With r2SCAN+rVV10, we obtain for a free-standing (100) film of 6 cation layers cut from cubic (fluorite, Fm-3m) CeO2 (with 1 HF taken up on each face per 29 Å² cell) (remark: not checked against measurements) a bulk-referenced out-of-plane strain between cation planes 1 and 2 (labeled from the surface, two-face average) of -0.2 %, a bulk-referenced out-of-plane strain between cation planes 2 and 3 (labeled from the surface, two-face average) of 0.1 % and a bulk-referenced out-of-plane strain between cation planes 3 and 4 (labeled from the surface, two-face average) of 0.0 %.
Calculations on a free-standing (0001) film of 4 cation layers cut from hexagonal (P-3m1) La2O3 (indexed on a 3.9 × 3.9 × 6.1 Å cell, 2×2 cell, with 3 × (O replaced by 2 F) on each face per 53 Å² cell) with r2SCAN+rVV10 (remark: not checked against measurements; the film left that phase as it relaxed, and what it became depends on the search; the phase may yet survive in DFT) yield a bulk-referenced out-of-plane strain between cation planes 1 and 2 (labeled from the surface, two-face average) of 10.3 % and a bulk-referenced out-of-plane strain between cation planes 2 and 3 (labeled from the surface, two-face average) of 2.1 %.
Calculations on a free-standing (110) film of 8 cation layers cut from monoclinic (P21/c) Hf0.5Zr0.5O2 (Hf and Zr in alternate planes, with 3 HCl taken up on each face per 38 Å² cell) with r2SCAN+rVV10 (remark: not checked against measurements; sensitive to the arrangement of H) yield a (d_1,2 − d_bulk)/d_bulk for cation planes numbered from the face with higher E_vac of 6.5 %, a (d_2,3 − d_bulk)/d_bulk for cation planes numbered from the face with higher E_vac of -3.2 %, a (d_3,4 − d_bulk)/d_bulk for cation planes numbered from the face with higher E_vac of 3.2 %, a (d_4,5 − d_bulk)/d_bulk for cation planes numbered from the face with higher E_vac of -1.6 %, a (d_5,6 − d_bulk)/d_bulk for cation planes numbered from the face with higher E_vac of 3.2 % and a (d_6,7 − d_bulk)/d_bulk for cation planes numbered from the face with higher E_vac of -3.2 %.
With r2SCAN+rVV10, we obtain for a free-standing (100) slab of polar orthorhombic (Pca21) HfO2 with 6 cation layers (polar axis c, with 1 × (3 O replaced by 2 N) on each face per 25 Å² cell) (remark: not checked against measurements) a bulk-referenced out-of-plane strain between cation planes 1 and 2 (labeled from the surface, two-face average) of -5.8 %, a bulk-referenced out-of-plane strain between cation planes 2 and 3 (labeled from the surface, two-face average) of -0.9 % and a bulk-referenced out-of-plane strain between cation planes 3 and 4 (labeled from the surface, two-face average) of 0.3 %.